Simulation summary

the reaction MoO(NH3)Cl2* → MoOCl2* + NH3* on Mo/N-terminated β-Mo2N(001) by harmonic transition-state theory on rev-vdW-DF2 (remark: this method missed its lab check on barriers; the program warned about an electronic state) → log10 of the backward rate constant in s⁻¹ (300 °C, per site at unit coverages) 7.0